BaInAlTe4 (P4/nbm) | DFT-PBEsol | E_f: -0.81 eV/atom
Hf6B3N2 (C2/m) | PET-OMat-S (machine-learned potential) | E_f: -1.02 eV/atom